DFT results

Task: estimate the HSE06 result for the (001) surface of Co4AgSe8 in F-43m (10.0 Å film) (remark: doubtful: it includes the strain energy of another functional's geometry).
Answer: surface energy σ 0.43 J/m²

Q: What does LDA give for the Ba-Rh-Ir-Sn compound BaRhIrSn<sub>2</sub> in I-4m2, tetragonal (remark: doubtful: it includes the strain energy of another functional's geometry)?
A: The ΔE<sub>f</sub> is -0.52 eV per atom.

Task: estimate the PBEsol result for a (100)-oriented Ge<sub>2</sub>NbSi<sub>2</sub>W surface in C2/m, monoclinic (4.1 Å film).
Answer: density of states within about 0.2 eV of the Fermi energy 0.874 states/eV per atom

Q: What does PBEsol give for N substituting for O (site 4 of 4) in Sn3GeO8 in Pmmm (1 in 16)?
A: The total spin magnetic moment of the cell is 1 Bohr magnetons and the maximum atom-resolved spin moment is 0.560 Bohr magnetons.